Simulation summary

Compound; Space group; Theory; Crystallographic density Dx [g/cc]; Decomposition energy (negative if stable) [meV per atom]; Atomization energy per atom [eV/atom]; Total DOS at the Fermi energy [per eV per atom]
ScHf3; Cmcm; r²SCAN; 10.62; 4; 5.78; 0.60